Task: estimate the vdW-DF2 result for Sc3Ni4Zn2 (C2/m, no. 12) (remark: doubtful: it includes the strain energy of another functional's geometry).
Answer: E_f -0.46 eV per atom

Task: estimate the DFT-r2SCAN result for Mg2YTaO6 (R3).
Answer: G_Hill 82.27 GPa, Hill Young's modulus EH 208.9 GPa, elastic tensor component C11 283.3 GPa, elastic tensor component C12 119.8 GPa and elastic tensor component C13 83.76 GPa

Task: estimate the vdW-DF-cx result for copper(I) tetrathiophosphate (P-43m, no. 215).
Answer: polycrystalline longitudinal elastic wave velocity vl 5.415 km s⁻¹, polycrystalline transverse sound velocity 2.609 km s⁻¹ and Debye temperature from elastic wave velocities 336.7 K

Q: What does DFT-PBEsol give for FeMnPtPd2Ni3 (Pm, no. 6) (at p = 4.5 GPa)?
A: The longest center-to-vertex distance in the Fe coordination polyhedron is 2.699 Å and the volume change is -2.015 %.

Q: What does DFT-r2SCAN give for Ir3TiAl4 (P2/m, no. 10) (using the Ir3CuAl4 cell parameters)?
A: The calculated bandgap energy is 0.00 eV.

Task: estimate the DFT-PBEsol result for KLaFeCl6 (P312, no. 149) (using the KYFeCl6 cell parameters).
Answer: N(E) within ~0.2 eV of EF 0.915 states/eV per atom, spin polarization near the Fermi level -100 % and largest atomic spin magnetic moment 3.465 μ_B

Task: estimate the DFT-HSE06 result for VAl4 (I4/m, no. 87).
Answer: calculated bandgap energy 0.00 eV

Task: estimate the SevenNet-l3i5 (machine-learned potential) result for In3GaP2Sb2 (Pm, no. 6).
Answer: volume 29.9 Å³ per atom

Task: estimate the TPSS result for WPd9Au2 (I4/mmm, no. 139) (remark: doubtful).
Answer: N(E) within ~0.4 eV of EF 0.908 states/eV per atom

Task: estimate the rMGGAC result for Ga2Al4P3Sb3 (P-4m2, no. 115) ((001)-plane biaxial strain: -3.6%).
Answer: average electron effective mass 0.29 m0

Q: What does r²SCAN+D3(BJ)-ATM give for V2Rh2In (I4/mmm, no. 139)?
A: The N(E) within ~0.2 eV of EF is 0.699 states/eV per atom.

Q: What does DFT-PBEsol give for UNiP2 (P4/nmm) (remark: without LO-TO splitting)?
A: The highest Γ-point phonon frequency is 355 1/cm.

Q: What does GW (G₀W₀@r²SCAN) give for V2MoO8 (Cmm2, no. 35) (-0.75% strain applied along the [100] axis)?
A: The calculated lowest direct bandgap is 2.541 eV.

Q: What does OFR2 give for Mg2Hg2ZnTe5 (I-4m2) (-1% biaxial strain in the (001) plane)?
A: The volume is 32.4 Å³ per atom.

Q: What does DFT-HSE06 give for ReMoPBi3 (Cm, no. 8)?
A: The calculated bandgap energy is 0.00 eV.

Q: What does HSE12 give for BaCuZnGe2 (I-4m2, no. 119)?
A: The elastic tensor component C33 is 109.8 GPa, the elastic tensor component C44 is 61.10 GPa, the ν_VRH is 0.201, the polycrystalline longitudinal elastic wave velocity vl is 4.413 km s⁻¹, the polycrystalline transverse sound velocity is 2.699 km s⁻¹ and the Debye temperature from elastic wave velocities is 322.0 K.